Computed values

Within ωB97X-D3(BJ), gaseous BMe2(acac)⁺ (doublet, cation of: (acetylacetonato)dimethylborane) is found to have a θ_O-B-O of 114 °.